Calculations on the W interstitial (W_i) in wurtzite GaN (space group P63mc, hexagonal) (total magnetic moment 2 μB for q = +2 and 1 μB for q = +1, metastable configuration at q = +1) with DD-r2SCAN (remark: such values missed their lab check) yield a vertical photoionisation energy for electron release from charge state +1 of 1.17 eV, a vertical optical emission energy, defect to valence band, charge +1 before capture of 2.52 eV and an optical ionization energy (vertical) for hole detrapping from charge +2 of 3.67 eV.

With r2SCAN, we obtain for Sr on Hf's site in monoclinic HfO2 (space group P21/c) (net spin 1 μB at charge +1 and 0 μB at charge 0, in a metastable form at charge 0) (remark: the host also self-traps holes; such energies were too low in their lab check) an optical ionization energy (vertical) for hole detrapping from charge +1 of 1.32 eV.

With HSE06, we obtain for the K interstitial (K_i) in α-quartz SiO2 (spin state with total moment 0 μB for defect charge +1 and 1 μB for defect charge 0) (remark: one charge is never the lowest (negative U); such energies were too low in their lab check) a vertical photoionisation energy for electron release from charge state 0 of 3.73 eV and a vertical optical emission energy, defect to valence band, charge 0 before capture of 4.09 eV.

Calculations on Re at the Zr position (ReZr) in monoclinic ZrO2 (space group P21/c, monoclinic) (spin state with total moment 1 μB for defect charge -2 and 0 μB for defect charge -3) with HISS (remark: one charge is never the lowest (negative U); the spin is unsure; such values missed their lab check) yield a vertical photoionisation energy for electron release from charge state -3 of 1.62 eV.

With HISS, we obtain for a native O interstitial (O_i) in InGaZnO4 (space group P2/m, monoclinic) (ordered cation arrangement, net magnetization 1 μB (q = -1), 0 μB (q = -2)) (remark: one charge is never the lowest (negative U); such values missed their lab check) a vertical photoionisation energy for electron release from charge state -2 of 2.74 eV and a vertical optical emission energy, defect to valence band, charge -2 before capture of 1.30 eV.

Calculations on S at the Si position (SSi) in 4H-SiC (Si(k) site, total magnetization 0 μ_B (q = +2) and 1 μ_B (q = +1)) with HISS (remark: the same atoms are lower as another defect; such values missed their lab check) yield a vertical photoionisation energy for electron release from charge state +1 of 2.85 eV and a vertical optical emission energy, defect to valence band, charge +1 before capture of 0.83 eV.

Calculations on Rh on Si's site in beta-Si3N4 (space group P63/m) (net spin 1 μB at charge -4 and 0 μB at charge -5) with DD-r2SCAN (remark: an unsure charge correction; such values missed their lab check) yield a vertical photoionisation energy for electron release from charge state -5 of 1.59 eV and a vertical optical emission energy, defect to valence band, charge -5 before capture of 5.36 eV.

With HSE06, we obtain for Mn on La's site in hexagonal La2O3 (space group P-3m1) (net spin 1 μB at charge +3 and 2 μB at charge +2) (remark: the spin is unsure; may be a broken-symmetry spin state; the host also self-traps holes; such energies were too low in their lab check) an optical ionization energy (vertical) for hole detrapping from charge +3 of 1.65 eV.

Calculations on C on Si's site next to a vacancy of Si in diamond cubic Si (space group Fd-3m) (net spin 1 μB at charge -1 and 0 μB at charge -2) with HISS (remark: the spin is unsure; such values missed their lab check) yield a vertical photoionisation energy for electron release from charge state -2 of 0.45 eV and a vertical optical emission energy, defect to valence band, charge -2 before capture of 0.97 eV.

With DD-r2SCAN, we obtain for Cu at the In position (CuIn) in c-In2O3 (6-fold O-coordinated In site, mean distance 2.18 Å, total magnetic moment 3 μB for q = +1 and 2 μB for q = 0) (remark: the spin is unsure; the host also self-traps holes; such values missed their lab check) an optical ionization energy (vertical) for hole detrapping from charge +1 of 2.02 eV.

Calculations on interstitial Ga in β-Ga2O3 (space group C2/m) (net spin 1 μB at charge +2 and 0 μB at charge +1) with HISS (remark: one charge is never the lowest (negative U); such values missed their lab check) yield a vertical photoionisation energy for electron release from charge state +1 of 2.65 eV.